| crystal | space group | theory | lattice thermal conductivity along the a axis at room temperature from the Boltzmann transport equation with r2SCAN [W m⁻¹ K⁻¹] | lattice thermal conductivity along the b axis at room temperature (BTE, r2SCAN) [W m⁻¹ K⁻¹] | κ_L,c(300 K) from DFT (r2SCAN) + phonon BTE [W m⁻¹ K⁻¹] | phonon MFP at 50% of cumulative κ_L at room temperature from the Boltzmann transport equation with r2SCAN [nm] | mean κ_lat at room temperature with no phonon–isotope scattering (r2SCAN phonon BTE) [W m⁻¹ K⁻¹] | Γ_4ph/Γ_total of heat-carrying phonons at room temperature (r2SCAN, BTE) [%] |
|---|---|---|---|---|---|---|---|---|
| MgZn3Se4 | P-43m | r²SCAN | 13.22 | 13.22 | 13.22 | 108.0 | 13.94 | 15.7 |
| HgZn2Te3 | Cc | r²SCAN | 1.90 | 1.46 | 1.84 | 109.9 | 1.75 | 21.9 |